First-principles data

- SiHMe3 adsorbed on Si(100)-(2×1), with one H on each dimer atom, coverage 0.85 per nm², intact: r2SCAN+rVV10 shortest nonbonded distance from adsorbate Si to surface H 3.08 Å